Calculated properties

| Crystal | Space group | Case | Method | Result |
|---|---|---|---|---|
| Ta2AlC | P63/mmc | Li on Ta's site | r²SCAN | magnetic moment of Li 0 μB; relaxation volume -0.3 Å³; shortest Li-C distance 2.15 Å |
| Al | Fm-3m | Li migration by the vacancy mechanism, on Al's site, paired with a vacancy of Al | r²SCAN | magnetic moment of Li (in the lowest state) 0 μB; relaxation volume (in the lowest state) -3.8 Å³; shortest Li-Al distance (in the lowest state) 2.81 Å |